Formula & Case & Functional & Remark & Thermodynamic threshold energy at 0 K [eV] \\
\hline
the gas-phase ion-pair formation e⁻ + CF3CH=CHF → CF3CCHF⁺ (rearranged) + H⁻ + e⁻ & parent molecule: (E)-1,3,3,3-tetrafluoropropene & r²SCAN-D4//ωB97X-D3(BJ) & not checked against measurements & 11.74 \\
reaction NHCl2(g) + e⁻ → NCl2⁻(g, weakly bound fragment complex) + H(g) & - & B2GP-PLYP-D3(BJ)//ωB97X-D3(BJ) & not checked against measurements & 1.14 \\
dissociative ionization of gas-phase SiHFCl2 by electron impact to give SiHFCl⁺ + Cl + 2e⁻ & - & B2GP-PLYP-D3(BJ)//ωB97X-D3(BJ) & not checked against measurements & 12.80 \\
gas-phase ion-pair formation e⁻ + Ga(SiMe3)Cl2 → Ga(SiMe3)Cl⁺ (rearranged) + Cl⁻ + e⁻ & - & B2GP-PLYP-D3(BJ)//ωB97X-D3(BJ) & not checked against measurements & 6.18 \\
the gas-phase ion-pair formation e⁻ + BMe(NMe2) → BMe⁺ + NMe2⁻ + e⁻ & - & PBE0-D3(BJ)//ωB97X-D3(BJ) & not checked against measurements & 12.46 \\
gas-phase DEA channel Ag(C2H4) + e⁻ → Ag⁻ + C2H4 & - & CCSD(T)//ωB97X-D3(BJ) & not checked against measurements & -1.19 \\
dissociative electron attachment to gas-phase AlHBr2 yielding H⁻ and AlBr2 & - & ωB97M-V//ωB97X-D3(BJ) & not checked against measurements & 2.77 \\
the gas-phase ion-pair formation e⁻ + (CF3)2C=CH2 → CF3C(CF2)CH2⁺ + F⁻ + e⁻ & parent molecule: hexafluoroisobutene & ωB97M-V//ωB97X-D3(BJ) & not checked against measurements & 9.61 \\
the gas-phase dissociative ionization e⁻ + GaH2(OSiMe3) → GaH2 + OSiMe3⁺ (rearranged) + 2 e⁻ & - & CCSD(T)//ωB97X-D3(BJ) & not checked against measurements & 10.92 \\
the gas-phase ion-pair formation e⁻ + GeH(vinyl) → Ge(vinyl)⁺ + H⁻ + e⁻ & - & PBE0-D3(BJ)//ωB97X-D3(BJ) & not checked against measurements & 9.10 \\
gas-phase dissociative ionization e⁻ + ZnEt(tBu) → Zn(tBu)⁺ + C2H5 + 2 e⁻ & - & r²SCAN-D4//ωB97X-D3(BJ) & not checked against measurements & 9.06 \\
gas-phase ion-pair formation e⁻ + BMe(NEtMe) → BMe⁺ + NEtMe⁻ + e⁻ & - & CCSD(T)//ωB97X-D3(BJ) & not checked against measurements & 12.27 \\